Simulation summary

1. ZnNbF6 in P312: DFT (r2SCAN) mean Bader basin volume (Zn) 8.6 Å³, mean Bader basin volume (Nb) 10.4 Å³, mean Bader basin volume (F) 14.1 Å³
2. AuSn$_{5}$ in #65: DFT (r2SCAN) mean Bader basin volume (Au) 25.2 Å³, mean Bader basin volume (Sn) 25.8 Å³
3. Y$_{4}$ZrIn$_{5}$ in #123: DFT (r2SCAN) mean Bader basin volume (Y) 18.5 Å³, mean Bader basin volume (Zr) 19.6 Å³, mean Bader basin volume (In) 31.8 Å³
4. C$_{10}$H$_{16}$N$_{2}$O$_{4}$ in #14: r2SCAN+rVV10 mean Bader basin volume (C) 8.5 Å³, mean Bader basin volume (H) 5.7 Å³, mean Bader basin volume (O) 17.5 Å³, mean Bader basin volume (N) 14.5 Å³
5. Zr$_{5}$TiZn$_{3}$ in #193: DFT (r2SCAN) mean Bader basin volume (Zr) 18.4 Å³, mean Bader basin volume (Ti) 16.2 Å³, mean Bader basin volume (Zn) 22.6 Å³
6. MnNiRhGa in #216: DFT (r2SCAN) mean Bader basin volume (Mn) 10.3 Å³, mean Bader basin volume (Ni) 12.5 Å³, mean Bader basin volume (Rh) 17.2 Å³, mean Bader basin volume (Ga) 11.9 Å³
7. C5H10N2O2 in P21/c: r2SCAN+rVV10 mean Bader basin volume (C) 7.2 Å³, mean Bader basin volume (H) 5.2 Å³, mean Bader basin volume (O) 16.3 Å³, mean Bader basin volume (N) 18.1 Å³
8. BaBiBS4 in C2/m: DFT (r2SCAN) mean Bader basin volume (Ba) 27.1 Å³, mean Bader basin volume (Bi) 25.3 Å³, mean Bader basin volume (B) 4.0 Å³, mean Bader basin volume (S) 30.6 Å³
9. Cs$_{2}$TiTe$_{3}$ in #63: r2SCAN+rVV10 mean Bader basin volume (Cs) 41.0 Å³, mean Bader basin volume (Ti) 12.0 Å³, mean Bader basin volume (Te) 51.9 Å³
10. CaY$_{12}$Co$_{6}$ in #204: DFT (r2SCAN) mean Bader basin volume (Ca) 20.5 Å³, mean Bader basin volume (Y) 24.8 Å³, mean Bader basin volume (Co) 27.6 Å³
11. Hf5Zn in P4/mmm: DFT (r2SCAN) mean Bader basin volume (Hf) 21.2 Å³, mean Bader basin volume (Zn) 20.0 Å³
12. Nd3CuGeSe7 in P63: r2SCAN+rVV10 mean Bader basin volume (Nd) 19.6 Å³, mean Bader basin volume (Cu) 14.5 Å³, mean Bader basin volume (Ge) 14.4 Å³, mean Bader basin volume (Se) 29.5 Å³